With WC, we obtain for tetragonal CoRhNi4Si6 (I4/mmm, #139) a density of states within about 0.4 eV of the Fermi level of 0.500 states/eV per atom. With DFT-r2SCAN, we obtain for monoclinic TaMo3Se8 (Pm, #6) a density of states within about 0.4 eV of the Fermi level of 0.308 states/eV per atom. With SevenNet-l3i5 (machine-learned potential), we obtain for trigonal CoNiCu6 (P3m1, #156) an elastic constant C44 of 43.38 GPa, a Poisson's ratio (Hill average) of 0.359, a longitudinal speed of sound in a polycrystal of 5.142 km/s, a transverse speed of sound in a polycrystal of 2.409 km/s and an elastic Debye temperature of 356.9 K. Calculations on Tl substituting for In in Rb2NaInI4 (P2/m) (1 in 4) with SCAN+rVV10 (remark: doubtful: it includes the strain energy of another functional's geometry) yield a substitution energy of -0.42 eV.